We ran DFT-PBE on a (010)-oriented ordered Hf0.5Zr0.5O2 surface in P2_1/m (5.4 Å thick film) (remark: doubtful: it includes the strain energy of another functional's geometry) and found that its surface energy is 1.4 J/m².
In experiments on the (111) surface of SrF2 (Fm-3m), the surface energy is 0.43 J/m² (single crystal, (111) face, cleavage). When a (111)-oriented cubic SrF2 surface in Fm-3m (13.3 Å thick film) is calculated with WC (remark: doubtful: it includes the strain energy of another functional's geometry), the surface energy is 0.4 J/m².
We ran SevenNet-l3i5 (machine-learned potential) on a (10-10)-oriented LiC6 surface in P6/mmm (7.5 Å thick film) and found that its surface energy is 2.8 J/m².
We ran MACE-MPA-0 (machine-learned potential) on a (111)-oriented antifluorite PtK2Cl6 surface (17.3 Å thick film) and found that its surface energy is 0.1 J/m².
We ran DFT-PBEsol on a (010)-oriented Mo2WC3 surface in Cm (5.8 Å thick film) and found that its surface energy is 3.9 J/m².
We ran DFT-PBEsol on a (110)-oriented full-Heusler AlMn2V surface (6.1 Å thick film) (remark: doubtful) and found that its surface energy is 2.8 J/m².
We ran MACE-MPA-0 (machine-learned potential) on a (11-20)-oriented AlInO3 surface in R3c (5.2 Å thick film) and found that its surface energy is 1.1 J/m².
When a (010)-oriented ordered Ta0.5Nb0.5 surface in Cmme (4.7 Å thick film) is calculated with SevenNet-0 (machine-learned potential), the surface energy is 2.2 J/m².
In experiments on Co (Fm-3m), the mean surface energy is 2.282 J/m² (high temperature, near melting point). When a (001)-oriented Co surface in Fm-3m (8.7 Å thick film) is calculated with PET-OMat-S (machine-learned potential), the surface energy is 2.6 J/m².
When a (100)-oriented Al4CuRu surface in I422 (5.9 Å thick film) is calculated with PET-MAD-S 1.6 (machine-learned potential), the surface energy is 1.9 J/m².
Experiment gives the (001) surface of KCl (Fm-3m) a surface energy of 0.11 J/m² ((001) face, extrapolated to 0 K, cleavage or contact angle). We ran PET-OMAD-S (machine-learned potential) on a (001)-oriented rock-salt KCl surface (12.5 Å thick film) and found that its surface energy is 0.1 J/m².
When the (10-10) surface of wurtzite AlP in P63mc (6.7 Å film) is calculated with MS2 (remark: doubtful: it includes the strain energy of another functional's geometry), the surface energy is 0.9 J/m².
When a (010)-oriented AlTi surface in C2/m (7.3 Å thick film) is calculated with DFT-r2SCAN, the surface energy is 2.0 J/m².
When the (100) surface of Ga2AlSbAs2 in I-4m2 (6.2 Å film) is calculated with SevenNet-l3i5 (machine-learned potential), the surface energy is 0.5 J/m².
In experiments on Ni (Fm-3m), the mean surface energy is 1.9 J/m² (solid-vapour, near melting point). When a (10-10)-oriented hcp Ni surface in P6_3/mmc (4.3 Å thick film) is calculated with EAM (force field), the surface energy is 1.7 J/m².
We ran MEAM (force field) on the (111) surface of MnCo3 in Pm-3m (5.9 Å film) and found that its surface energy is 1.8 J/m².